formula & space group & system & theory & remark & result \\
\hline
gas-phase reaction Mo((CH3)3CN)2Cl2 → Mo((CH3)3CN)2Cl + Cl & - & - & a collision-limit estimate on PBE0-D3(BJ) with Lindemann falloff & not checked against measurements & log10 of an upper bound on the rate constant in s⁻¹ (300 °C, in 100 Pa of N2) -19.6 \\
pristine Ir(111) & - & C atom (bonded to H and 2 C, and to Ir of the surface; one of 3 alike) of intact adsorbed pyridine, adsorption density 0.98 nm⁻² & RPBE ΔSCF on r²SCAN+rVV10 geometries & its lab check passed, but had no case like this & core-level C 1s binding energy (from the Fermi level, calibrated to one measured line) 284.26 eV \\
NiPdSi & P$\bar{6}$2m & r2SCAN lattice parameters and atomic positions & HSE06 & - & product ρλ of resistivity and mean free path (constant mean free path, along a) 22.4 ×10⁻¹⁶ Ω m²; product ρλ of resistivity and mean free path (constant mean free path, along c) 14.8 ×10⁻¹⁶ Ω m²; product ρλ of resistivity and mean free path (constant mean free path, from the conductivity's mean over directions) 19.1 ×10⁻¹⁶ Ω m² \\
bare GaN(0001)-2×2 surface with Ga adatoms & - & neutral Be atom on Ga's site, slab model with a 1.05 nm² lateral cell & r²SCAN+rVV10 & this method missed its lab check; the polar slab has an unscreened field & segregation energy from the fifth atomic layer to an adatom's place (negative if favourable) 1.68 eV; segregation energy from the fifth atomic layer to the top atomic layer (a threefold site) (negative if favourable) -0.74 eV; segregation energy from the fifth atomic layer to the third atomic layer (negative if favourable) -0.17 eV \\
initially bare TiN(111), ending in Ti, after replacing 3.2 N per nm² by 3 Cl each & - & removal of one surface atom as TiCl4(g), periodic surface cell, 0.93 nm² in area & RPBE//r²SCAN+rVV10 & not checked against measurements; an upper bound; r2SCAN+rVV10's magnetism here may be an artefact & removal energy (at the easiest site found, with any ligands taken from the surface) 4.52 eV \\
3C-SiC & F-43m & Cu on C's site, charge +3, Cu relaxed off the site, like an interstitial beside a vacancy & r²SCAN & - & displacement of Cu from the lattice site 1.34 Å \\
Cu6/Cu(111) & - & prior to any reaction with the substrate & RPBE & the same calculation in r2SCAN+rVV10 missed its lab check & energy of the heaped or upright form less the flat-lying form 0.29 eV \\
otherwise H-terminated Si(001)-(2×1) & - & reaction GeCl4(g) → GeCl3* + Cl* (dissociative adsorption) at the two atoms of one dimer (bare Ge and bare Ge), slab model with a 2.36 nm² lateral cell & HSE06-D3(BJ)//r²SCAN+rVV10 & r2SCAN+rVV10 missed its lab check on barriers & activation barrier (from the adsorbed state) 0.20 eV; transition-state energy (relative to the separated reactants) -0.38 eV; reverse barrier 2.42 eV; overall barrier (largest rise from any state to a later one) 0.20 eV \\
RuAl & Pm-3m & randomly placed S atoms on Al sites, 11.8 per 100 lattice sites, or 24% of the Al sites, atoms at rest, averaged over directions & r²SCAN + Kubo-Greenwood on PBEsol geometries & not checked against measurements & residual resistivity 49.9 μΩ cm; residual resistivity per defect concentration 4.2 μΩ cm per % of sites \\
wurtzite AlN & P6$_{3}$mc & Cl on the N site, +2 charge state, 1 × 10²⁰ defects per cm³, excluding scattering by free carriers, isotropic average & r²SCAN + T-matrix and Boltzmann transport & this method missed its lab check on dopants that give free carriers & lattice thermal conductivity at 300 K (with only the defect's mass change) 271 W/(m K) \\
Y-doped rutile TiO$_{2}$ with 1 Y replacing Ti and 1 interstitial H per 8 formula units & - & lowest-energy config. found, stress = 0, SG P1, ideal rutile axes, a ≤ b & PBEsol on r²SCAN+rVV10 geometries & this method missed its lab check & optical permittivity along a 6.20; optical permittivity along b 6.26; optical permittivity along c 7.05 \\
Ruddlesden-Popper phase Sr$_{2}$ZrO$_{4}$ & - & (001)-oriented film under 0% biaxial strain, space group P42/ncm & HSE06 on r²SCAN+rVV10 geometries & not checked against measurements & theoretical band gap 4.95 eV \\
hydroxylated monoclinic HfO2(001), with 7.6 bridging OH per nm², after replacing 1.9 OH per nm² by Br & - & 1.05 nm² cell & RPBE//r²SCAN+rVV10 & - & shift of the vacuum level from the unmodified surface (against the potential deep in the slab) 0.54 eV \\
pristine Co(0001) & - & surface Co atom (bonded to 9 Co, and to N of the adsorbate; 0.4 Å above the adsorbate-free surface's top heavy atom) beside intact adsorbed SiMe3(NMe2), adsorption density 1.19 nm⁻² & r²SCAN ΔSCF on r²SCAN+rVV10 geometries & its lab check passed, but had no case like this; about the mean of a spin-split line & core-level Co 2p3/2 binding-energy shift (relative to the substrate's own line) -0.15 eV; initial-state part of the Co 2p3/2 shift (relative to the substrate's own line) -0.23 eV; final-state (screening) part of the Co 2p3/2 shift (relative to the substrate's own line) 0.08 eV \\
the reaction CH2NC* → CH2* + CN* on Ni-terminated δ-Ni2Si(100) (axes b < a < c) & - & - & rev-vdW-DF2 & - & N-C distance in the transition state (breaking bond) 1.92 Å; magnitude of the transition state's imaginary frequency (rigid slab) 388 cm-1; net Bader charge on the adsorbate in the transition state -0.64 e; zero-point correction to the forward barrier -0.07 eV \\
the reaction CH3OH* → CH3O* + H* on Mo(110) precovered with 2.3 (Cp) per nm² & - & 1.75 nm² cell & harmonic transition-state theory on RPBE//rev-vdW-DF2 & the barrier may be too high, as the path starts above the reactants' lowest state; the reactant is unbound in this method, so this means little & log10 of the forward rate constant in s⁻¹ (200 °C) 10.0; log10 of the forward rate constant in s⁻¹ (300 °C) 10.6; log10 of the forward rate constant in s⁻¹ (400 °C) 11.0 \\
gas-phase dissociative electron attachment e⁻ + SiH2Me → SiHMe + H⁻ & - & - & B2GP-PLYP-D3(BJ)//ωB97X-D3(BJ) & not checked against measurements & thermochemical threshold energy at 0 K 2.38 eV \\
the aqueous equilibrium [Ru(NH3)3(H2O)3]²⁺ ⇌ [Ru(NH3)3(OH)(H2O)2]⁺ + H⁺ & - & - & PBE0-D3(BJ)/SMD//B3LYP-D4 with no outer waters and a literature proton hydration energy & the same calculation in ωB97M-V/SMD missed its lab check; the method's mean absolute error on like measurements is 4.1 log units & pKa at 25 °C 15.8 \\
amorphous In-Ga oxide (In:Ga = 1:1) & - & O atom (neighbours Ga at 1.87 Å (which has 3 O), Ga at 1.88 Å (4 O), In at 2.21 Å (6 O); 2.9 Å from the defect) at an O vacancy (charge +1; the missing O was bonded to 3 In and 1 Ga; nearest metals Ga at 1.8 Å, In at 2.3 Å, In at 2.6 Å, In at 2.7 Å and Ga at 3.6 Å) & r²SCAN & a learned potential made the glass; this form is never the stable one in HSE06 & net s spin on the atom (in its PAW sphere) 0.007 electrons; net p spin on the atom (in its PAW sphere) 0.055 electrons \\
gas-phase dissociative ionization e⁻ + Zr(CH2tBu)Cl3 → ZrCl3⁺ + CH2tBu + 2 e⁻ & - & - & PBE0-D3(BJ)//ωB97X-D3(BJ) & not checked against measurements & thermochemical threshold energy at 0 K 10.65 eV \\
gas-phase reaction C6H5NH2 + SiH(NH2)3 → H2 + Si(NH2)3(NHC6H5) & - & second reactant: a molecular model of a hydride on nitride; surface modeled: silicon nitride & PW6B95-D3(BJ)//ωB97X-D3(BJ) & not checked against measurements & reaction enthalpy at 298 K -65.7 kJ/mol \\
isolated neutral Si–Hg atom pair & - & lowest of the calculated electronic states & scalar-relativistic r²SCAN & - & energy of the next electron configuration found above the lowest (0.9 Å apart) 0.96 eV; energy of the next electron configuration found above the lowest (1 Å apart) 0.45 eV; energy of the next electron configuration found above the lowest (2.4 Å apart) 0.90 eV \\
shorted SrRuO$_{3}$(001)/PbZr$_{0.5}$Ti$_{0.5}$O$_{3}$(001)/SrRuO$_{3}$(001) MFM stack (tetragonal P4mm ferroelectric, RuO$_{2}$ electrode termination) & - & 17 cation planes thick, ending in PbO, ordered alloy, cubic perovskite SrRuO3 strained to fit the film, abrupt single-domain model & RPBE on r²SCAN+rVV10 geometries & the same calculation in r2SCAN+rVV10 missed its lab check; sensitive to spin; includes any change in the interface's bonding & change in the electron barrier on polarization switching (pointing away from the electrode minus toward it) 1.09 eV \\
short-circuited CoSi$_{2}$(001)/Hf$_{0.5}$Zr$_{0.5}$O$_{2}$(001)/CoSi$_{2}$(001) capacitor with a ferroelectric Pca2_1 film and Si-terminated electrodes & - & ordered-alloy film of 6 cation layers, fluorite-structure CoSi$_{2}$ strained to the film lattice, monodomain with sharp interfaces, polarization relative to the cubic fluorite phase & r²SCAN+rVV10 & not checked against measurements & lower principal strain of the electrode to fit the film (positive if tensile) -5.1 %; higher principal strain of the electrode to fit the film (positive if tensile) -1.2 % \\
gaseous La(iPr-fmd)2 & - & name: bis(N,N'-diisopropylformamidinato)lanthanum & binary-encounter-Bethe (BEB) theory on Hartree-Fock orbitals with an ωB97M-V threshold & not checked against measurements; Hartree-Fock's electronic state may differ from DFT's & peak total electron-impact ionization cross section 48.9 Å²; electron energy at the peak of the ionization cross section 74 eV \\
As dangling bond (backed by one Al, one Ga and one In) with added F near the interface of Al2O3 on As-terminated In0.5Ga0.5As(001) & - & in In$_{0.5}$Ga$_{0.5}$As, 0.8 Å from the lower As-terminated In$_{0.5}$Ga$_{0.5}$As(001)/Al$_{2}$O$_{3}$ interface (no. 2) & HSE06 & one site in one model; the defect moves or rebonds away from this site; the site was built around H, so may be tight; a lower structure may be missing; the passivant doesn't stay bonded at the defect; not checked against measurements & passivation reaction energy (negative if exothermic) exchanging atoms with F2 molecules (Fermi level at mid-gap of In0.5Ga0.5As) -3.30 eV; passivation reaction energy (negative if exothermic) from HF, releasing 1/2 H2 (Fermi level at mid-gap of In0.5Ga0.5As) -0.40 eV \\
unfunctionalized (0001) face of hexagonal La$_{2}$O$_{3}$ & - & surface O atom (bonded to 4 La; 1.0 Å below the adsorbate-free surface's top heavy atom) beside the adsorbed product of the step SiMe3(NMe2) → SiMe3* + NMe2*, adsorption density 0.83 nm⁻² & HSE06 ΔSCF on r²SCAN+rVV10 geometries & its lab check passed, but had no case like this; the substrate's O line converged slowly; the product may have lower forms; a little less sure, as it converged slowly & core-level O 1s binding-energy shift (relative to the substrate's own line) -0.18 eV \\
homogeneous gas reaction Al(CH$_{3}$)$_{2}$Cl + CH$_{3}$ → Al(CH$_{3}$)$_{2}$ + CH$_{3}$Cl (abstraction route) & - & - & r²SCAN-D4//ωB97X-D3(BJ) & the same calculation in ωB97M-V missed its lab check on activation energies; the saddle lies below the separated products & activation enthalpy at 298 K (from separated reactants, doublet path) 129.0 kJ/mol \\
Si & Fd$\bar{3}$m & (111)[11$\bar{2}$] shear at a constant hydrostatic pressure of 8 GPa, other stress components relaxed, stress and strain relative to the hydrostatic state & r²SCAN & - & true shear stress (at 21% shear strain) 7.43 GPa; true shear stress (at 24.5% shear strain) 7.67 GPa; true shear stress (at 28% shear strain) 7.89 GPa; true shear stress (at 31.5% shear strain) 7.79 GPa; true shear stress (at 35% shear strain) 7.69 GPa \\
Ru adatom on freestanding h-BN monolayer with a B vacancy, biaxially stretched by 6% & - & - & RPBE on r²SCAN+rVV10 geometries & not checked against measurements; leaving the opening costs more & barrier to pass through the sheet from where it lands 0.79 eV \\
a-InGaZnO$_{4}$ & - & O atom (bonded to 3 Ga; 2.52 Å from the defect) at an O vacancy (charge 0; the missing O was bonded to 1 Ga and 2 Zn; nearest metals Ga at 1.5 Å, Zn at 1.5 Å, Zn at 2.2 Å, Ga at 3.2 Å and Ga at 3.6 Å) & LAK on r²SCAN geometries & such values missed their lab check; a learned potential made the glass & quadrupole coupling C_Q of ¹⁷O 3.64 MHz \\
CH$_{2}$ adsorbate on a bare germanium (100) substrate, p(2×2) buckled-dimer surface & - & coverage 0.78 per nm², reacted: its C on 2 Ge, inserted into a surface bond, and in the surface 1 Ge-Ge bond opened & rev-vdW-DF2//r²SCAN+rVV10 & the same calculation in r2SCAN+rVV10 missed its lab check; other products may be lower & reactive adsorption energy from the gas (negative if exothermic) -4.16 eV \\